* amorphous SiO2 with 4.1 OH per nm², reaction O-H* + Ru(tmm)(CO)3 → O-Ru(CO)3(tmm·H)* (Ru(tmm)(CO)3 = tricarbonyl(trimethylenemethane)ruthenium) at a full inhibitor layer of pivalic acid (bound by tBuCOOH + OH* → C5H9O2* + H2O; 2.8 per nm²), less one molecule per cell,, 1.45 nm² cell: r2SCAN+rVV10 (remark: an unconfirmed saddle; one patch of a glass that a learned potential made; the slab has a lower form) length of the reacting H–C bond in the transition-state structure 1.26 Å, length of the reacting Ru–O bond in the transition-state structure 2.95 Å, length of the reacting O–H bond in the transition-state structure 1.45 Å, length of the reacting Ru–C bond in the transition-state structure 2.57 Å